Simulation summary

With PET-OMAD-S (machine-learned potential), we obtain for Be2Zn5Hg3Te10 (space group Pm) a Voigt–Reuss–Hill shear modulus of 19.32 GPa, a VRH Young's modulus of 51.07 GPa, a max. Γ phonon freq. (computed cell) of 466.1 1/cm, a mixing enthalpy with respect to R3m BeZn4Te5 and R3m BeHg4Te5 of 5.944 meV/atom, a Poisson's ratio (Voigt–Reuss–Hill average) of 0.321 and a longitudinal wave velocity of the polycrystalline aggregate of 3.376 km/s.

With MS0, we obtain for an O substitutional on N (ON) (site 2 of 3) in Cr3N2 (chromium nitride) (space group #12) (1/18 substitution) (remark: doubtful: it includes the strain energy of another functional's geometry) a substitution energy E_sub of -1.2 eV.

With DFT (r2SCAN), we obtain for a neutral La vacancy defect (VLa) in BLaMn2Si2 (space group #123) (supercell of 24 atoms) a DOS within ~0.4 eV of EF of 0.463 states/eV per atom, a spin polarization near the Fermi level of 7.51 %, a net spin magnetisation per cell of 19.07 μ_B and a largest local magnetic moment (spin contribution) of 2.525 μ_B.

Calculations on HfNi6Si4 (hafnium nickel silicide) (space group #187) with HSE12s (remark: doubtful: the average over energy may be far from the value at the Fermi level itself, and can even change the other way) yield a DOS within ~0.4 eV of EF of 0.361 states/eV per atom.

With r²SCAN+D3(BJ), we obtain for BeZnS2 (space group Pmc21) an average electron effective mass of 0.39 m_0.

With DFT (r2SCAN), we obtain for a neutral Pt vacancy (site 2 of 3) in Sc2Pt8As (space group P4/mmm) (33-atom cell) a DOS within ~0.4 eV of EF of 0.364 states/eV per atom.

Calculations on a Ge substitutional on Si (GeSi) (site 1 of 2) in hexagonal diplatinum silicide (with 16.7% germanium) with DFT-PBEsol yield a DOS within ~0.4 eV of EF of 0.229 states/eV per atom.

With DFT (r2SCAN), we obtain for a neutral Nb vacancy in Ca2AlNbO6 (space group P21/c) (40-atom cell, from the pure elements) a formation energy of 17.5 eV.

Calculations on a neutral N vacancy defect (Va_N) in TaVN (tantalum vanadium nitride) (space group #156) (supercell of 27 atoms) with DFT-PBEsol yield a DOS within ~0.4 eV of EF of 0.602 states/eV per atom.

With DFT-PBEsol, we obtain for the (110) facet of Hf-Nb-Mn compound HfNbMn2 (space group #225) (6.5 Å slab) a calculated bandgap of 0.0 eV.

With optB88-vdW, we obtain for NbMo2Pt2Si6 (niobium molybdenum platinum silicide) (space group #8) a DOS within ~0.4 eV of EF of 0.509 states/eV per atom.

Calculations on a Bi substitutional on S (BiS) (site 1 of 3) in wurtzite-stannite copper zinc germanium sulfide (1/16 substitution) with hybrid DFT (HSE06) (remark: doubtful: it includes the strain energy of another functional's geometry) yield a substitution energy E_sub of 2.7 eV.

With DFT (r2SCAN), we obtain for the (11-20) surface of Ga4AlAs3Sb2 (space group R3m) (8.3 Å film) an avg. NN distance rNN of 2.500 Å, an extent of the slab's atomic coordinates along the surface normal of 7.317 Å and a minimum distance between any two atoms of 2.424 Å.

With DFT (LDA), we obtain for the (10-11) facet of Pt-Ag compound PtAg2 (space group #164) (11.4 Å slab) (remark: doubtful: it includes the strain energy of another functional's geometry) an E_surf of 1.9 J m⁻².

Calculations on Ge substituting for Se (site 1 of 2) in 4Hb-TaSe2 (space group P63/mmc) (1 in 24) with rVV10 yield a substitution energy E_sub of 1.9 eV.

Calculations on the ordered In0.2Al0.8P0.2As0.8 (010) surface (space group #8) (8.1 Å slab) with DFT (LDA) yield an IP of 5.4 eV.